Computed values

a-GaZnO (Ga:Zn = 1:2), Zn atom (bonded to 4 O; 3.76 Å from the defect) at an O vacancy (charge +2; the missing O was bonded to 1 Ga and 2 Zn; nearest metals Zn at 2.3 Å, Zn at 2.6 Å, Ga at 2.9 Å, Zn at 3.1 Å and Zn at 3.1 Å); DFT-r2SCAN (remark: not checked against measurements; a learned potential made the glass; without the cell's charged background, about 0.2 eV higher per unit of positive charge; with the core hole its sign may differ); Zn 1s XPS binding energy shift (initial-state approximation) referenced to the mean of all Zn sites in the defect-free film 0.01 eV; initial-state ΔBE(Zn 1s) vs. the same atom without the defect 0.02 eV
a-InZnO (In:Zn = 2:1), Zn atom (neighbours O at 1.89, 2.06 and 2.08 Å; H at 1.74 Å; nearest metal Zn at 2.94 Å; 1.74 Å from the defect) at an O vacancy holding two H (charge +2; as one H on metal and a hydroxyl; the missing O was bonded to 1 In and 2 Zn; nearest metals Zn at 1.7 Å, In at 2.1 Å, Zn at 2.5 Å, In at 3.4 Å and In at 3.5 Å); DFT-r2SCAN (remark: not checked against measurements; a learned potential made the glass; without the cell's charged background, about 0.2 eV higher per unit of positive charge; with the core hole its sign may differ); Zn 1s XPS binding energy shift (initial-state approximation) referenced to the mean of all Zn sites in the defect-free film 1.12 eV; initial-state ΔBE(Zn 1s) vs. the same atom without the defect 0.87 eV
a-InZnO (In:Zn = 1:2), Zn atom (bonded to 4 O; 2.69 Å from the defect) at interstitial H (charge +1; as a hydroxyl; nearest metals Zn at 2.3 Å, Zn at 2.4 Å, Zn at 2.5 Å, In at 2.6 Å and Zn at 2.7 Å); DFT-r2SCAN (remark: not checked against measurements; a learned potential made the glass; includes a lasting rearrangement of the glass; without the cell's charged background, about 0.2 eV higher per unit of positive charge; with the core hole its sign may differ); Zn 1s XPS binding energy shift (initial-state approximation) referenced to the mean of all Zn sites in the defect-free film 0.02 eV; initial-state ΔBE(Zn 1s) vs. the same atom without the defect -0.05 eV
amorphous In-Zn oxide (In:Zn = 1:5), Zn atom (bonded to 4 O; 3.40 Å from the defect) at an O vacancy (charge 0; the missing O was bonded to 4 Zn; nearest metals Zn at 1.6 Å, Zn at 1.7 Å, Zn at 1.8 Å, Zn at 2.5 Å and In at 3.0 Å); DFT-r2SCAN (remark: not checked against measurements; a learned potential made the glass; it may ionize in a larger cell; with the core hole its sign may differ); Zn 1s XPS binding energy shift (initial-state approximation) referenced to the mean of all Zn sites in the defect-free film 0.31 eV; initial-state ΔBE(Zn 1s) vs. the same atom without the defect 0.09 eV